First-principles data

Formula, Symmetry, Functional, B0 [GPa]
Ti4WRu, P4/mmm, DFT (PBEsol), 166
Ge1 Pt4 Si3 Ti4, No. 215, DFT (PBEsol), 177
intermetallic Zr6InZn, No. 200, DFT (PBEsol), 107
In2AlPSb2, Cm, PET-OMat-S (machine-learned potential), 48
Cd4 S3 Te1, No. 31, Stillinger-Weber (force field), 56
intermetallic Cu2Ag2Al, No. 139, DFT (PBEsol), 132
intermetallic Ru2AgGa4, No. 139, DFT (PBEsol), 151
La2AsSe, P4/mmm, PET-OMAD-S (machine-learned potential), 73
Ga2 S1 Se2 Te1 Zn1, No. 1, PET-OMat-S (machine-learned potential), 36
Nb1 S3 Te1 Zr1, No. 156, rVV10, 40
Cu2 Hg1 S1 Se3 Ti1, No. 8, DFT (PBEsol), 72
Sr2BiTaO6 (strontium bismuth tantalum oxide), No. 148, DFT (PBEsol), 131
intermetallic PtNiAl2, No. 225, GAM, 165
Pb3 S1 Te3 Zn1, No. 160, DFT (PBEsol), 52
intermetallic Ca2PdIn, No. 123, HSE06 hybrid DFT, 40
CsRbOsO4 (cesium rubidium osmium oxide), No. 82, MACE-MPA-0 (machine-learned potential), 18
MoPdNi2Ge2, P4mm, SevenNet-l3i5 (machine-learned potential), 174
S3 Se7 Ti1 Zr4, No. 156, rVV10, 37
intermetallic Sc2Ru3Sn, No. 164, DFT (PBEsol), 177
Sc5AgS8 (scandium silver sulfide), No. 216, PET-MAD-S 1.6 (machine-learned potential), 72
Cu3 In3 S5 Se1, No. 157, r2SCAN meta-GGA, 67
intermetallic LuZrCu2Ga2, No. 187, DFT (PBEsol), 107
HfZrNi4B4 (hafnium zirconium nickel boride), No. 65, DFT (PBEsol), 254
MoGaB4 (molybdenum gallium boride), No. 191, DFT (PBEsol), 143
Be4 C3 N8 Si1, No. 5, DFT (PBEsol), 108
Ag1 Ba1 Li1 Se4 V1, No. 82, DFT (PBEsol), 41
intermetallic Ni2CuMg3, No. 164, HSE06 hybrid DFT, 84
C1 N2 Ta2 Zr1, No. 156, PET-MAD-S 1.6 (machine-learned potential), 233
V2Pd, P4/nmm, DFT (PBEsol), 201
Ru5Cu3, Amm2, MACE-MPA-0 (machine-learned potential), 224
C1 Cs4 N4 Si1, No. 12, PET-MAD-S 1.6 (machine-learned potential), 20
Re4S4Te3Se, R3m, MACE-MPA-0 (machine-learned potential), 87